Computed values

Formula & Space group & Functional & Logarithmic moment ω$_{log}$ of the Eliashberg spectral function at the r2SCAN level [meV] & Clean-limit London penetration depth [nm] & ξ$_{clean}$ (r²SCAN) [nm] & Relative spread of the superconducting gap Δ$_{k}$ across the Fermi surface in r2SCAN [%] & Twice the first moment of the Eliashberg function α²F(ω) in r2SCAN [meV²] \\
\hline
cubic Sc$_{4}$O$_{3}$N & Pm$\bar{3}$m & DFT-r2SCAN & 35.4 & 38 & 139 & 50 & 861 \\